Calculations on S [P3221] (at 1 GPa) with GLLB-SC yield a direction-averaged hole mass m_h (harmonic mean) of 1.627 m_0. Calculations on triclinic C12H16NiO2S8 [P-1, no. 2] (pressurized to 2 GPa) with OFR2 (remark: doubtful) yield a direction-averaged hole mass m_h (harmonic mean) of 1.519 m_0. Calculations on SrLa2Se2F4 [I4/mmm] with r²SCAN yield a direction-averaged hole mass m_h (harmonic mean) of 0.568 m_0. Calculations on C8H18N2O4 [C2/m] with GLLB-SC (remark: doubtful) yield a direction-averaged hole mass m_h (harmonic mean) of 3.881 m_0. With LDA, we obtain for monoclinic Pb2Sc2O5 [C2/m, no. 12] a direction-averaged hole mass m_h (harmonic mean) of 1.418 m_0. With GGA-PBEsol, we obtain for rhombohedral SrBi2TiO6 [R3, no. 146] (pressurized to 12 GPa) a direction-averaged hole mass m_h (harmonic mean) of 2.564 m_0. With GGA-PBEsol, we obtain for hexagonal barium aluminate [P6_322, no. 182] (biaxially strained by -1.2% in the (0001) plane) (remark: doubtful) a direction-averaged hole mass m_h (harmonic mean) of 2.217 m_0. Calculations on rhombohedral As2S2Se [R-3m, no. 166] (biaxially strained by -0.75% in the (0001) plane) with rev-vdW-DF2 (remark: doubtful) yield a direction-averaged hole mass m_h (harmonic mean) of 0.358 m_0. Calculations on Pb3STe2 [P3m1] with LDA (remark: doubtful) yield a direction-averaged hole mass m_h (harmonic mean) of 0.252 m_0. Calculations on triclinic C6H4FNO2 [P1, no. 1] (pressurized to 2 GPa) with r²SCAN+D3(BJ) (remark: doubtful) yield a direction-averaged hole mass m_h (harmonic mean) of 2.192 m_0. With rVV10, we obtain for triclinic C18H12F4 [P-1, no. 2] (remark: doubtful: the cell isn't fully relaxed) a direction-averaged hole mass m_h (harmonic mean) of 0.579 m_0. Calculations on tetragonal CsNaTlPO4 [I-4, no. 82] with r²SCAN+D3(BJ) (remark: doubtful) yield a direction-averaged hole mass m_h (harmonic mean) of 5.457 m_0.